{"compound": "Ba3LaRhO6", "space_group": "R-3c", "method": "DFT-r2SCAN", "density [g/cm³]": 6.74, "energy above competing phases [meV/atom]": -50, "cohesive energy [eV/atom]": 5.64}